DFT results

Crystal  Space group  Functional  Work function [eV]
molybdenum tetraboride (10-17) surface  R-3m, no. 166  r2SCAN+rVV10  4.97